Simulation summary

## Na2Mo3Te3O16 (C2)
DFT-r2SCAN results
distance to the convex hull: 9 meV/atom
E_coh: 4.72 eV/atom
theoretical density: 4.78 g/cm^3
E_form (SOC): -1.739 eV/atom